Computed values

## SrMg2Bi2 intermetallic [No. 164]
r2SCAN+rVV10 results
Bader volume averaged over Sr sites: 21.4 Å^3
Bader volume averaged over Mg sites: 8.3 Å^3
Bader volume averaged over Bi sites: 60.1 Å^3